DFT results

formula  space group  case  functional  surface energy per unit area [J/m²]
La4YON4(201)  C2/m, No. 12  -  PBEsol  0.99
HfO2  Pbcn  (111) surface  r2SCAN  1.46
AuIn2(100)  Fm-3m, No. 225  -  r2SCAN  0.75
BaMnO2(02-21)  P3121, No. 152  -  r2SCAN+U  0.91